* single interstitial Al atom in a-SiOCN:H with 11% H, q = +1, midgap Fermi level, mean over the most stable site in each supercell: HSE06 on r2SCAN geometries (remark: not checked against measurements; the glass is a bond-switching model) solution energy relative to a free aluminum atom -3.03 eV
* tantalum heminitride (P-31m), oxygen trapped by the nitrogen vacancy, lowest-energy N site, O coordinated by 6 Ta, vacancy formation energy included, O referenced to O2 gas and N to the pure element: PBEsol on rescaled r2SCAN geometries (remark: not checked against measurements) heat of solution without zero-point correction -0.17 eV, energy of solution corrected for zero-point vibrations using r2SCAN frequencies -0.14 eV
* TiN (Fm-3m), Pd on Ti's site: optB86b-vdW on r2SCAN geometries (remark: not checked against measurements) solution energy of Pd relative to bulk Pd and bulk Ti 6.24 eV
* Mo atom inserted into amorphous La2O3, q = +2, midgap Fermi level, mean over the most stable site in each supercell: PBEsol on r2SCAN geometries (remark: not checked against measurements; a learned potential made the glass; charge or spin leaves the guest in some cells; the glass settled further in some cells; this method may prefer other sites) E_sol (ref. bulk Mo) 1.94 eV, solution energy relative to a free molybdenum atom -5.18 eV
* MoN (Pnma), Ni on Mo's site, rich limits set by the pure elements or spontaneous vacancies, ignoring other compounds: r²SCAN (remark: not checked against measurements; the perfect host can distort, which makes this less sure) Ni impurity formation energy in the Mo-rich limit, referenced to bulk Ni 1.71 eV, Ni impurity formation energy in the N-rich limit, referenced to bulk Ni 0.68 eV
* amorphous Si4O5N2, one HF molecule, at one cell's lowest site, centred 2.69 Å from the nearest atom of the undisturbed glass, closest contact H to N 1.73 Å: rev-vdW-DF2 on r2SCAN+rVV10 geometries (remark: not checked against measurements; a learned potential made the glass; for the intact gas, which may also react with the glass) gas insertion energy E_ins (w.r.t. the free gas, negative for binding) -0.51 eV
* extra Sr atom in organosilicate glass (SiCOH) with CH2 as a quarter of its bridges, q = +2, midgap Fermi level, mean over the most stable site in each supercell: DD-PBE0 on r2SCAN geometries (remark: not checked against measurements; the glass is a bond-switching model) solution energy relative to a free strontium atom -3.35 eV
* trinickel aluminide (Pm-3m), boron trapped by the aluminum vacancy, 8-fold Ni-coordinated B, relative to the defect-free host, chemical potentials of α-rhombohedral B and pure Al: RPBE on rescaled r2SCAN geometries (remark: not checked against measurements; run without spin, though r2SCAN would give the crystal moments) heat of solution without zero-point correction 2.41 eV